DFT results

PBEsol on rescaled r2SCAN geometries predicts that He trapped at a vacancy of N in cubic TiN [Fm-3m, #225] (remark: not checked against measurements) has a base-10 logarithm of the number of vacancies per host atom needed to bind half of the helium atoms at 100 °C of -24.9, a base-10 logarithm of the number of vacancies per host atom needed to bind half of the helium atoms at 400 °C of -14.4 and a base-10 logarithm of the number of vacancies per host atom needed to bind half of the helium atoms at 800 °C of -9.6.